First-principles data

Within r²SCAN, monazite-type calcium selenate (for T = 300 K) is found to have a frequency below which heat is carried in 100 nm grains (50%) of 66 cm-1 and a frequency below which heat is carried in 100 nm grains (90%) of 233 cm-1.
RbVCl3 (P63/mmc) (at 300 K) was studied in r2SCAN+U+rVV10, where its frequency below which heat is carried in 100 nm grains (50%) equals 128 cm-1 and its frequency below which heat is carried in 100 nm grains (90%) equals 274 cm-1.
3C-SrIrO3 (for T = 300 K) was studied in r²SCAN, where its frequency below which heat is carried in 100 nm grains (50%) equals 72 cm-1 and its frequency below which heat is carried in 100 nm grains (90%) equals 216 cm-1.
Within r²SCAN, MgSn(PO4)2 (C2/m) (for T = 300 K) is found to have a frequency below which heat is carried in 100 nm grains (50%) of 105 cm-1 and a frequency below which heat is carried in 100 nm grains (90%) of 256 cm-1.